Computed values

Q: What does r2SCAN give for a Zn atom (bonded to 4 O; 2.44 Å from the defect) at an O vacancy holding one H (charge -1; as H on metal; the missing O was bonded to 1 Ga and 3 Zn; nearest metals Zn at 1.3 Å, Ga at 1.7 Å, Zn at 2.0 Å, Zn at 2.1 Å and Zn at 3.2 Å) in amorphous Ga-Zn mixed oxide with a molar Ga-to-Zn ratio of 1:2 (remark: not checked against measurements; a learned potential made the glass; it may ionize in a larger cell; metals trap two of the electrons, and in HSE06 such forms are almost never as stable as charge +1; without the cell's charged background, about 0.2 eV higher per unit of positive charge; with the core hole its sign may differ)?
A: The Zn 1s BE shift (initial state only) vs. mean Zn BE of the defect-free film is -0.13 eV and the initial-state contribution to the Zn 1s binding energy shift, referenced to the same atom with no defect present is -0.09 eV.

Task: estimate the r2SCAN result for a Zn atom (bonded to 4 O; 3.09 Å from the defect) at an O vacancy (charge 0; the missing O was bonded to 3 In; nearest metals In at 1.9 Å, In at 2.0 Å, In at 2.5 Å, Zn at 3.0 Å and Zn at 3.1 Å) in amorphous In-Zn mixed oxide with a molar In-to-Zn ratio of 2:1 (remark: not checked against measurements; a learned potential made the glass; with the core hole its sign may differ).
Answer: Zn 1s BE shift (initial state only) vs. mean Zn BE of the defect-free film 0.19 eV and initial-state contribution to the Zn 1s binding energy shift, referenced to the same atom with no defect present 0.09 eV

Q: What does r2SCAN give for a Zn atom (bonded to 3 O; 3.90 Å from the defect) at an O vacancy holding one H (charge -1; as H on metal; the missing O was bonded to 1 In, 1 Ga and 1 Zn; nearest metals Ga at 1.5 Å, In at 1.9 Å, Zn at 2.4 Å, Ga at 3.4 Å and Ga at 3.6 Å) in amorphous In-Ga-Zn-O (In:Ga:Zn = 2:1:1) (remark: not checked against measurements; a learned potential made the glass; it may ionize in a larger cell; metals trap two of the electrons, and in HSE06 such forms are almost never as stable as charge +1; without the cell's charged background, about 0.2 eV higher per unit of positive charge; with the core hole its sign may differ)?
A: The Zn 1s BE shift (initial state only) vs. mean Zn BE of the defect-free film is 0.38 eV and the initial-state contribution to the Zn 1s binding energy shift, referenced to the same atom with no defect present is -0.07 eV.

Task: estimate the r2SCAN result for a Zn atom (bonded to 4 O; 2.83 Å from the defect) at interstitial H (charge -1; as a hydroxyl; nearest metals Zn at 2.4 Å, Zn at 2.5 Å, Zn at 2.6 Å, Zn at 2.6 Å and Zn at 2.8 Å) in amorphous Ga-Zn oxide (Ga:Zn = 1:5) (remark: not checked against measurements; a learned potential made the glass; it may ionize in a larger cell; metals trap two of the electrons, and in HSE06 such forms are almost never as stable as charge +1; includes a lasting rearrangement of the glass; without the cell's charged background, about 0.2 eV higher per unit of positive charge; with the core hole its sign may differ).
Answer: Zn 1s BE shift (initial state only) vs. mean Zn BE of the defect-free film 0.24 eV and initial-state contribution to the Zn 1s binding energy shift, referenced to the same atom with no defect present -0.07 eV

Q: What does r2SCAN give for a Zn atom (bonded to 4 O; 3.12 Å from the defect) at interstitial H (charge -1; as a hydroxyl; nearest metals Ga at 2.4 Å, Zn at 2.5 Å, Zn at 2.5 Å, Ga at 2.8 Å and Ga at 3.0 Å) in amorphous Ga-Zn oxide (Ga:Zn = 1:1) (remark: not checked against measurements; a learned potential made the glass; metals trap two of the electrons; without the cell's charged background, about 0.2 eV higher per unit of positive charge; with the core hole its sign may differ)?
A: The Zn 1s BE shift (initial state only) vs. mean Zn BE of the defect-free film is 0.43 eV and the initial-state contribution to the Zn 1s binding energy shift, referenced to the same atom with no defect present is 0.11 eV.

Q: What does r2SCAN give for a Zn atom (bonded to 4 O; 3.71 Å from the defect) at an O vacancy (charge 0; the missing O was bonded to 1 In, 1 Ga and 1 Zn; nearest metals In at 2.3 Å, Zn at 2.3 Å, Ga at 2.6 Å, Ga at 2.6 Å and Zn at 3.2 Å) in amorphous In-Ga-Zn oxide (In:Ga:Zn = 1:4:1) (remark: not checked against measurements; a learned potential made the glass; it may ionize in a larger cell; includes a lasting rearrangement of the glass; with the core hole its sign may differ)?
A: The Zn 1s BE shift (initial state only) vs. mean Zn BE of the defect-free film is -0.33 eV and the initial-state contribution to the Zn 1s binding energy shift, referenced to the same atom with no defect present is -0.27 eV.

Task: estimate the r2SCAN result for a Zn atom (bonded to 4 O; to 3 O without the defect; 3.88 Å from the defect) at an O vacancy with one H 2.9 Å away (charge -1; as H on metal; the missing O was bonded to 1 Ga and 2 Zn; the metals nearest to the vacant site are Ga at 1.5 Å, Zn at 1.7 Å, Zn at 1.8 Å, Zn at 2.7 Å and Ga at 3.3 Å) in amorphous In-Ga-Zn-O (In:Ga:Zn = 1:3:6) (remark: not checked against measurements; a learned potential made the glass; metals trap two of the electrons, and in HSE06 such forms are almost never as stable as charge +1; without the cell's charged background, about 0.2 eV higher per unit of positive charge; with the core hole its sign may differ).
Answer: Zn 1s BE shift (initial state only) vs. mean Zn BE of the defect-free film -0.27 eV and initial-state contribution to the Zn 1s binding energy shift, referenced to the same atom with no defect present -0.71 eV

Q: What does r2SCAN give for a Zn atom (bonded to 5 O; 3.00 Å from the defect) at interstitial H (charge -1; as H on metal; nearest metals In at 1.8 Å, In at 1.9 Å, Zn at 2.9 Å, Zn at 3.0 Å and Zn at 3.2 Å) in amorphous In-Zn oxide (In:Zn = 1:1) (remark: not checked against measurements; a learned potential made the glass; usually not the lowest form at this charge; without the cell's charged background, about 0.2 eV higher per unit of positive charge; with the core hole its sign may differ)?
A: The Zn 1s BE shift (initial state only) vs. mean Zn BE of the defect-free film is -0.14 eV and the initial-state contribution to the Zn 1s binding energy shift, referenced to the same atom with no defect present is -0.06 eV.